Computed values

Calculations on Sn on Si's site next to a vacancy of Si in diamond cubic Si (Fd-3m) (charge 0, spin 1, about D3d symmetry, nucleus: Si with 3 Si at 2.35 to 2.40 Å and 1 Sn at 2.86 Å, with the most spin, mean of 6 alike) with r2SCAN on HSE06 geometries (remark: the ground state is unsure) yield an atomic spin population (Voronoi partitioning) of 0.184 electrons.
With r2SCAN on HSE06 geometries, we obtain for a magnesium-for-silicon substitution (MgSi) in α-quartz O$_2$Si (#154) (charge -1, spin 1/2, about C1 symmetry, nucleus: Si with 4 O at 1.56 to 1.64 Å, 3.65 Å from the atom with the most spin) (remark: HSE06, which gave the structure, may spread the hole too far) an atomic spin population (Voronoi partitioning) of -0.001 electrons.
With HSE06 hybrid DFT, we obtain for titanium in an interstitial position (Ti$_\text{i}$) in 4H-CSi (4H polytype, charge 0, spin 1, about Cs symmetry, nucleus: Ti with 6 C at 2.13 to 2.36 Å and 6 Si at 2.20 to 2.46 Å, part of the defect and with the most spin) (remark: the ground state is unsure) an atomic spin population (Voronoi partitioning) of 1.017 electrons, a s contribution to the site's PAW-sphere spin magnetisation of 0.008 electrons, a N$_p$↑ − N$_p$↓ in the atom's PAW sphere of 0.015 electrons and an integrated d spin density inside the atomic PAW sphere of 0.977 electrons.
Calculations on iron in an interstitial position (Fe$_\text{i}$) in beta-N$_4$Si$_3$ (charge +1, spin 3/2, about S6 symmetry, nucleus: Si with 4 N at 1.72 to 1.76 Å, 3.47 Å from the atom with the most spin, mean of 6 alike) with DD-PBE0 on HSE06 geometries yield an atomic spin population (Voronoi partitioning) of 0.001 electrons.
Calculations on a vacancy of N in Si2N2O (Cmc21) (charge -2, spin 1/2, about C1 symmetry, nucleus: Si with 1 O at 1.63 Å and 3 N at 1.72 to 1.74 Å, 5.13 Å from the atom with the most spin) with PBEsol on HSE06 geometries yield an atomic spin population (Voronoi partitioning) of 0.012 electrons.
With HSE06 hybrid DFT, we obtain for a complex of a nitrogen-for-oxygen substitution and fluorine in an interstitial position (N$_\text{O}$–F$_\text{i}$) in baddeleyite-type HfO$_2$ (charge -1, spin 1/2, on the O site with 3 Hf at a mean 2.08 Å, about C1 symmetry, nucleus: Hf with 6 O at 2.07 to 2.31 Å, 1 N at 2.10 Å and 1 F at 2.25 Å, 2.1 Å from the atom with the most spin) (remark: this charge is never the stable one) an atomic spin population (Voronoi partitioning) of 0.005 electrons, a N$_p$↑ − N$_p$↓ in the atom's PAW sphere of 0.001 electrons and an integrated d spin density inside the atomic PAW sphere of 0.004 electrons.
With r2SCAN on HSE06 geometries, we obtain for a magnesium-for-tin substitution (MgSn) in tetragonal rutile O$_2$Sn (charge +1, spin 3/2, about Cs symmetry, nucleus: Sn with 6 O at 2.02 to 2.08 Å, 3.61 Å from the atom with the most spin, mean of 2 alike) (remark: a lower, rearranged state exists; the ground state is unsure) an atomic spin population (Voronoi partitioning) of -0.001 electrons.
Calculations on a vacant oxygen site (VO) in hafnon (HfO$_4$Si) (charge -3, spin 1/2, about Cs symmetry, nucleus: Hf with 8 O at 2.09 to 2.38 Å, 5.79 Å from the atom with the most spin) with DD-PBE0 on HSE06 geometries (remark: the state is in doubt) yield an atomic spin population (Voronoi partitioning) of 0.010 electrons.
With DD-PBE0 on HSE06 geometries, we obtain for hydrogen in an interstitial position (H$_\text{i}$) in zinc blende GaP (charge 0, spin 1/2, about C3v symmetry, nucleus: P with 4 Ga at 2.36 to 2.37 Å, 2.37 Å from the atom with the most spin, mean of 3 alike) (remark: this charge is never the stable one) an atomic spin population (Voronoi partitioning) of 0.042 electrons.
Calculations on a fluorine substitutional (FC) in diamond (C) (charge -2, spin 1/2, about Cs symmetry, nucleus: F with 1 C at 1.31 Å, part of the defect, 1.97 Å from the atom with the most spin) with HSE06 hybrid DFT yield an atomic spin population (Voronoi partitioning) of 0.067 electrons, a s contribution to the site's PAW-sphere spin magnetisation of 0.001 electrons and a N$_p$↑ − N$_p$↓ in the atom's PAW sphere of 0.051 electrons.
Calculations on a manganese-for-gallium substitution (MnGa) in GaInO$_4$Zn (#10) (Ga and Zn ordered in rows, charge +1, spin 3/2, about Cs symmetry, nucleus: Mn with 5 O at 1.78 to 2.02 Å, part of the defect and with the most spin) with DD-PBE0 on HSE06 geometries yield an atomic spin population (Voronoi partitioning) of 2.924 electrons.
With r2SCAN on HSE06 geometries, we obtain for a vacancy of O next to a vacancy of O in hexagonal La2O3 (P-3m1) (charge -3, spin 3/2, on the O site with 4 La at a mean 2.39 Å and the O site with 4 La at a mean 2.39 Å, about C2h symmetry, nucleus: La with 6 O at 2.37 to 2.84 Å, 3.72 Å from the atom with the most spin, mean of 4 alike) (remark: the ground state is unsure) an atomic spin population (Voronoi partitioning) of 0.166 electrons.
Calculations on an oxygen divacancy (VO–VO) in monoclinic O$_2$Zr (#14) (charge -1, spin 1/2, on the O site with 4 Zr at a mean 2.21 Å and the O site with 4 Zr at a mean 2.21 Å, about Ci symmetry, nucleus: Zr with 7 O at 2.03 to 2.29 Å, 3.93 Å from the atom with the most spin, mean of 2 alike) with HSE06 hybrid DFT yield an atomic spin population (Voronoi partitioning) of 0.002 electrons and an integrated d spin density inside the atomic PAW sphere of 0.001 electrons.
With DD-PBE0 on HSE06 geometries, we obtain for a germanium interstitial (Ge$_\text{i}$) in zinc blende Si$_{0.5}$Ge$_{0.5}$ (an ordered alloy, charge +1, spin 1/2, about Cs symmetry, nucleus: Ge with 4 Si at 2.40 to 2.43 Å, 3.18 Å from the atom with the most spin, mean of 2 alike) (remark: this charge is never the stable one) an atomic spin population (Voronoi partitioning) of 0.018 electrons.